First-principles data

Calculations on the (100) surface of Hf4ZrC2N3 in C2/m (9.3 Å film) with PET-OMAD-S (machine-learned potential) yield an E_surf of 3.1 J/m2. With PET-OMAD-S (machine-learned potential), we obtain for the (101) tetragonal Mg4Pt5Al surface in P4/mmm, #123 (8.6 Å film) an E_surf of 1.8 J/m2. Calculations on the (311) surface of NiGe2 in Fm-3m (8.5 Å film) with MACE-MPA-0 (machine-learned potential) yield an E_surf of 1.0 J/m2. Calculations on the (100) surface of CoCu5Al in I4mm (5.2 Å film) with DFT (r2SCAN) (remark: doubtful: the cells may differ in a second way, such as a distortion that only some of them made, so their differences needn't come from the stated change) yield an E_surf of 1.7 J/m2. Calculations on the (101) tetragonal V8Pt surface in I4/mmm, #139 (11.4 Å film) with DFT (r2SCAN) yield an E_surf of 2.8 J/m2. Calculations on the (101) tetragonal Ag4Sn surface in I4/m, #87 (7.1 Å film) with DFT-LDA (remark: doubtful: it includes the strain energy of another functional's geometry) yield an E_surf of 1.1 J/m2. Calculations on the (11-20) trigonal U2SbN2 surface in P-3m1, #164 (7.6 Å film) with DFT-LDA (remark: doubtful: it includes the strain energy of another functional's geometry) yield an E_surf of 1.5 J/m2. With r2SCAN+SOC, we obtain for the (110) tetragonal Pt4PdZn5 surface in P4/mmm, #123 (6.0 Å film) (remark: doubtful: it includes the strain energy of another functional's geometry) an E_surf of 1.7 J/m2. Calculations on the (110) surface of Zr2FePd in P4/mmm (9.0 Å film) with PET-OMat-S (machine-learned potential) yield an E_surf of 1.4 J/m2. With rVV10, we obtain for the (010) surface of InGaS2 in P21/m (11.0 Å film) (remark: doubtful: it includes the strain energy of another functional's geometry) an E_surf of 0.3 J/m2. With hybrid DFT (HSE06), we obtain for the (001) tetragonal ScZr8 surface in I4/mmm, #139 (4.4 Å film) (remark: doubtful: it includes the strain energy of another functional's geometry) an E_surf of 1.3 J/m2. With HSE12s, we obtain for the (10-10) trigonal Ba2PdSn6 surface in P-3m1, #164 (11.9 Å film) (remark: doubtful: it includes the strain energy of another functional's geometry) an E_surf of 0.3 J/m2. Calculations on the (11-20) trigonal K6O2Se surface in P-31m, #162 (10.3 Å film) with DFT-LDA (remark: doubtful: it includes the strain energy of another functional's geometry) yield an E_surf of 0.4 J/m2. With hybrid DFT (HSE06), we obtain for the (11-20) surface of RhTeS2 in R-3m (3.5 Å film) (remark: doubtful: it includes the strain energy of another functional's geometry) an E_surf of 0.6 J/m2. With MACE-MPA-0 (machine-learned potential), we obtain for the (010) monoclinic ordered W0.5Mo0.5Si0.5Ge1.5 surface in Cm, #8 (6.5 Å film) an E_surf of 2.0 J/m2. Calculations on the (001) orthorhombic ordered Cd0.5Hg0.5Te surface in Pnma, #62 (18.0 Å film) with DFT (PBEsol) yield an E_surf of 0.0 J/m2. Calculations on the (100) tetragonal Mg4RhCu surface in I422, #97 (9.5 Å film) with PET-MAD-S 1.6 (machine-learned potential) yield an E_surf of 1.4 J/m2. With hybrid DFT (HSE06), we obtain for the (010) orthorhombic Ti3MoCo2Si3 surface in Amm2, #38 (10.7 Å film) (remark: doubtful: it includes the strain energy of another functional's geometry) an E_surf of 2.8 J/m2. With SevenNet-l3i5 (machine-learned potential), we obtain for the (010) orthorhombic TlI3 surface in Pnma, #62 (15.5 Å film) an E_surf of 0.0 J/m2. Calculations on the (100) tetragonal ScAg8 surface in I4/mmm, #139 (8.6 Å film) with hybrid DFT (HSE06) (remark: doubtful: it includes the strain energy of another functional's geometry) yield an E_surf of 0.9 J/m2. Calculations on the (100) surface of Cd5S2Te3 in Imm2 (4.4 Å film) with r2SCAN+SOC (remark: doubtful: it includes the strain energy of another functional's geometry) yield an E_surf of 0.3 J/m2. Calculations on the (001) monoclinic Ba7Sb4O surface in C2/m, #12 (9.7 Å film) with DFT (r2SCAN) yield an E_surf of 0.4 J/m2. With DFT (PBEsol), we obtain for the (010) orthorhombic V3C2 surface in Cmcm, #63 (18.6 Å film) an E_surf of 4.1 J/m2. Calculations on the (110) monoclinic Ca4O3F2 surface in C2/m, #12 (12.6 Å film) with DFT (PBEsol) yield an E_surf of 1.4 J/m2.